First-principles data

Li2InGaSe2Te2 (P1) by PBEsol => electron effective mass m* 0.14 m_e
CoIrO6Pb (P-31m, no. 162) by PBEsol => magnetization M 0.1 μB/atom
BiLuZr (P4/nmm, no. 129) by WC => calculated bandgap 0.0 eV
AgCuN4P2 (I-4, no. 82) by PBE0 => calculated minimum direct energy gap 4.763 eV
Ga2LaNi4Y (P-6m2, no. 187) by HSE12s => K_0 95 GPa
CaPb3 (Pm-3m, no. 221) by r2SCAN => enthalpy of formation -0.4 eV/atom
Ca2CuGa3Al4 (P-4m2) by PBEsol (remark: without LO-TO splitting) => highest optical phonon frequency at Γ 342 1/cm
PdCd (Pm-3m), on the lattice of PdIn by MVS (remark: doubtful) => mean magnitude of the group velocity on the Fermi surface 8.164 10⁵ m/s